ωB97M-V//ωB97X-D3(BJ) gives the gas-phase dissociation Nb(NtBu)Cl3⁺ → Nb(NtBu)Cl2⁺ + Cl (remark: not checked against measurements) a D(0 K) of 2.79 eV.
ωB97M-V//ωB97X-D3(BJ) predicts that the gas-phase dissociation LaCl2Br⁺ → LaClBr + Cl⁺ (remark: not checked against measurements) has a D(0 K) of 8.65 eV.
ωB97M-V//ωB97X-D3(BJ) gives the gas-phase dissociation SnH3(tBu)⁻ → SnH3 + tBu⁻ (remark: not checked against measurements; the ion is at best metastable) a D(0 K) of 2.19 eV.
ωB97M-V//ωB97X-D3(BJ) gives the gas-phase dissociation TaO2F⁺ → TaO2⁺ + F (remark: not checked against measurements) a D(0 K) of 4.10 eV.